Calculated properties

crystal	symmetry	case	functional	remark	result	experiment
CaZr$_2$Ir$_2$	#139	+3% biaxial strain parallel to (001)	mBEEF	-	density of states within about 0.2 eV of the Fermi energy 0.758 states/eV per atom; E(ε) − E(0) 19.41 meV atom⁻¹; half-trace of the in-plane stress tensor (compression negative) 4.481 GPa	-
LaAu$_2$Cd	#225	-	rev-vdW-DF2	-	calculated band gap E$_g$ 0.00 eV	-
PtPbS$_2$Se	#12	-	r2SCAN+rVV10	without LO-TO splitting	highest optical phonon frequency at Γ 358 1/cm	-
ordered ZnS$_{0.2}$Te$_{0.8}$	#82	-	r2SCAN	-	cell parameter a 9.430 Å; cell length c 5.964 Å; D$_{calc}$ 5.443 g/cm^3; mean nearest-neighbour (NN) spacing 2.498 Å	-
herzenbergite (SnS)	-	-3.6% biaxial strain parallel to (010)	r2SCAN	-	longest center-to-vertex distance in the S coordination polyhedron 2.655 Å; strain perpendicular to the (010) plane 2.178 %	-
Sb$_2$GaP$_3$	#146	lattice fixed to that of In$_2$GaP$_3$	HSE06	-	density of states within about 0.4 eV of the Fermi energy 0.353 states/eV per atom	-
Cs$_2$SrF$_4$	#139	-	HISS+SOC	without LO-TO splitting	highest optical phonon frequency at Γ 364 1/cm	-
Te	#148	-	PET-OMAD-S (machine-learned potential)	-	lowest zone-center optical phonon frequency (negative if imaginary) 65.46 1/cm	-
V3CuAg	Cmcm	-	r2SCAN	-	density of states within about 0.4 eV of the Fermi energy 0.775 states/eV per atom; max. Γ phonon freq. (computed cell) 308.3 1/cm; mixing energy relative to V$_3$Ag$_2$ and V$_3$Cu$_2$ in the I4/mmm structure 53.91 meV atom⁻¹	-
LaGdGa$_2$Al$_6$	#38	-	HSE06	-	K$_0$ 77 GPa	-
HfRhCuSi2	I-4m2	-	BEEF-vdW	-	average volume per atom 14.8 Å^3/atom	-
Sn2Ge3SiN8	R3m	-	r2SCAN	-	cell parameter a 5.946 Å; cell length c 14.74 Å; D$_{calc}$ 6.575 g/cm^3; mean nearest-neighbour (NN) spacing 1.934 Å; shortest Sn nearest-neighbour distance 2.009 Å; longest center-to-vertex distance in the Sn coordination polyhedron 2.140 Å	-
LaScGa2	P4/mmm	-	r2SCAN	-	density of states within about 0.2 eV of the Fermi energy 0.560 states/eV per atom; Fermi-surface average of v$_F$ 4.108 10⁵ m/s	-
2H-ZnSe	-	-	HSE06	-	calculated band gap E$_g$ 2.46 eV	band gap 2.8 eV (wurtzite, 0 K, direct)
CsScCdI6	P312	-	PBEsol	-	K$_0$ 11 GPa	-
AgCu$_2$Al$_2$	#156	-	PBEsol	-	density of states within about 0.2 eV of the Fermi energy 0.247 states/eV per atom; G$_{VRH}$ 53.98 GPa; E$_{Hill}$ 140.5 GPa; elastic stiffness c11 188.2 GPa; elastic stiffness c12 91.87 GPa; elastic stiffness c13 68.43 GPa	-
InAlPSb	P2221	-	GAM	-	formation energy from the elements 0.16 eV per atom	-
K$_2$BeO$_2$	#139	-	PBEsol	-	G$_{VRH}$ 14.33 GPa; E$_{Hill}$ 37.86 GPa; elastic stiffness c11 52.08 GPa; elastic stiffness c12 20.91 GPa; elastic stiffness c13 22.35 GPa	-
Sc$_6$GaN$_7$	#148	-	r2SCAN	-	hole conductivity effective mass (directional harmonic mean) 0.404 mₑ	-
HfV$_2$Rh$_9$	#164	-	SevenNet-0 (machine-learned potential)	-	K$_0$ 239 GPa	-
As2Sb2SeSTe4	P2/m	-	HSE06+D3(BJ)	doubtful: the gap is so narrow that the bands may be crossed or inverted	calculated band gap E$_g$ 0.04 eV	-
MnIr4	I4/m	-	PBEsol+DMFT	not the ground state	max. long-lived d moment (PM state) 2.821 μ_B; largest unscreened (instantaneous) d-shell local moment 3.208 μ_B	-
LaYIn2S6	Pmn21	-	optB88-vdW	doubtful: it includes the strain energy of another functional's geometry	mixing energy relative to YInS$_3$ and LaInS$_3$ in the Pnma structure 1.330 meV atom⁻¹	-
PtIn$_2$	#225	+2.4% (111) biaxial strain, out-of-plane dimension fixed	LAK	-	density of states within about 0.2 eV of the Fermi energy 0.398 states/eV per atom; Fermi-surface average of v$_F$ 11.01 10⁵ m/s; E(ε) − E(0) 13.87 meV atom⁻¹; half-trace of the in-plane stress tensor (compression negative) 4.168 GPa	-